Simulation summary

GGA-PBEsol gives the Ta-Mn-Rh compound TaMnRh6 [P4/mmm] a ΔH_f of -0.34 eV atom⁻¹. SevenNet-0 (machine-learned potential) gives Ti4Ru [R-3m] a ΔH_f of -0.35 eV atom⁻¹. r2SCAN+D3(BJ) gives VS3 [Cmcm] (remark: not the ground state; doubtful: a missing or small moment may come from starting with too little spin, or none) a ΔH_f of -0.79 eV atom⁻¹. r²SCAN predicts that cobalt indium germanide (CoInGe) [P4/nmm] has a ΔH_f of -0.03 eV atom⁻¹.